Mg2LiNaB2N4 [No. 21]; SevenNet-0 (machine-learned potential); ΔEf: -0.9 eV atom⁻¹
SnNi2In [No. 123]; r2SCAN+rVV10; density of states N(E) averaged over approximately EF ± 0.2 eV: 0.313 states/eV per atom; average vF: 7.791 10⁵ m/s
Sr4Sb2O [I4mm], +2.4% biaxial strain in the (001) plane; DD-RSH-CAM; theoretical band-gap energy: 1.7 eV
FeVO3 [No. 161]; PET-OMat-S (machine-learned potential) (remark: doubtful: the result may have an error that comes from the set-up or the analysis); highest Γ-point phonon frequency of the simulation cell: 670.9 cm^-1